Calculated properties

Within HISS, the Ga-vacancy pair (Ga$_\text{Zn}$–V$_\text{Zn}$) in InGaZnO$_4$ [No. 10] (with its cations ordered, net spin 1 μB at charge 0 and 0 μB at charge -1) (remark: one charge is never the lowest (negative U); this method missed its lab check) is found to have a (0/-) CTL above the VBM of 1.40 eV and a (0/-) CTL below the CBM of 2.65 eV.

Within HISS, Sn on Si's site next to a vacancy of Si in alpha-quartz SiO2 [P3221] (net spin 1 μB at charge -1 and 0 μB at charge -2, in a metastable form at charge -2) (remark: the same atoms are lower as another defect; it has rearranged away from the named sites; one vibration describes it poorly; such values missed their lab check) is found to have a Huang–Rhys factor in charge state -1, starting from the geometry of charge state -2 of 91, an effective phonon frequency ħΩ for charge state -1 in the -1/-2 configuration coordinate diagram of 17 meV, a Huang–Rhys factor in charge state -2, starting from the geometry of charge state -1 of 73, an effective phonon frequency ħΩ for charge state -2 in the -1/-2 configuration coordinate diagram of 20 meV and a free-to-bound emission linewidth at 0 K (electron capture in charge state -1) of 0.52 eV.

Ir impurity in TiSi$_2$ [No. 70] (rich limits set by the pure elements or spontaneous vacancies, ignoring other compounds) was studied in PBEsol on r2SCAN geometries (remark: not checked against measurements), where its Q$_{int}$ (equilibrium, Ti-rich, from the most stable site) equals 2.93 eV and its Q$_{int}$ (equilibrium, Si-rich, from the most stable site) equals 4.40 eV.

The Al-Y pair (Al$_\text{Hf}$–Y$_\text{Hf}$) in HfO$_2$ [No. 29] (in its lowest form at each charge) was studied in HSE06 (remark: not checked against measurements), where its relaxation volume ΔV$_{rel}$ of the 0 charge state equals 6.7 Å3, its slope of the defect formation energy versus biaxial strain in the (001) plane (tensile positive) for charge state 0 equals -87 meV/% and its strain derivative of the defect formation energy under uniaxial tension along [100], charge state 0 equals 3 meV/%.

Si on Al's site next to a vacancy of O in theta-Al2O3 [C2/m] (charge +1, at a 3-fold site of O, C1 symmetry, atom: the defect's Si, with 3 O as neighbours) was studied in r²SCAN, where its largest wavenumber from the one-atom partial Hessian (rest of the lattice frozen) equals 567 1/cm, its single-atom vibrational frequency along the axis of intermediate stiffness with all other atoms frozen equals 534 1/cm and its lowest vibrational wavenumber from the single-atom partial Hessian (all other atoms frozen) equals 457 1/cm.

A Zn atom (bonded to 4 O at 1.89 to 2.15 Å) in a-InZnO (In:Zn = 5:1) (defect-free, quenched sample 5) was studied in r2SCAN with semicore states (remark: such values missed their lab check; a learned potential made the glass), where its ⁶⁷Zn quadrupole coupling constant (C_Q) equals 24.2 MHz.

Interstitial Te in zinc-blende CdTe [F-43m] (charge +2) was studied in r²SCAN (remark: such values missed their lab check, which had only other elements; metastable, as the same atoms form a lower defect), where its initial-state Te 3d BE shift vs. pristine bulk (one atom, 4.0 Å from defect center) equals 0.50 eV, its initial-state Cd 3d BE shift vs. pristine bulk (one atom, 4.1 Å from defect center) equals 0.46 eV, its mean initial-state Cd 3d binding energy shift of 2 atoms at 4.2 Å from the defect centre, relative to the pristine crystal equals 0.49 eV, its mean initial-state Te 3d binding energy shift of 2 atoms at 4.5 Å from the defect centre, relative to the pristine crystal equals 0.58 eV, its initial-state Cd 3d BE shift vs. pristine bulk (one atom, 4.5 Å from defect center) equals 0.51 eV and its initial-state Te 3d BE shift vs. pristine bulk (one atom, 4.7 Å from defect center) equals 0.54 eV.

Within r²SCAN, the Zn-C pair (Zn$_\text{Si}$–C$_\text{i}$) in Si (net spin 1 μB at charge -1 and 0 μB at charge -2, in a metastable form at charge -1) (remark: the same atoms are lower as another defect; such values missed their lab check) is found to have a 0 K emission peak width (FWHM) for capture of a VBM hole by the -2 charge state of 0.11 eV.

Within transition-state theory with Eckart tunneling on r2SCAN-D4//ωB97X-D3(BJ), the insertion reaction GeCl$_4$ + SiHCl → GeCl$_3$SiHCl$_2$ in the gas phase (remark: the same calculation in ωB97M-V missed its lab check on rates; may be far slower at low pressure) is found to have a log10 k$_{HPL}$ at 100 °C (k in cm³/molecule/s) of -12.5, a log10 k$_{HPL}$ at 200 °C (k in cm³/molecule/s) of -12.8, a log10 k$_{HPL}$ at 300 °C (k in cm³/molecule/s) of -13.0 and a log10 k$_{HPL}$ at 400 °C (k in cm³/molecule/s) of -13.2.

the reaction Ru(PhEt)(chd)* → Ru(chd)* + PhEt* on Ru(10-15) precovered with 5.9 O per nm² (1.69 nm² cell, PhEt: ethylbenzene, chd: 1,3-cyclohexadiene) was studied in rev-vdW-DF2 (remark: this method missed its lab check on clean surfaces' barriers; the layer rearranges into a higher form than its reference, and a lower one may exist; the search may have missed a lower arrangement of the layer; the top lies below the separated reactants or products), where its apparent activation energy relative to the gas-phase reactant equals -3.31 eV.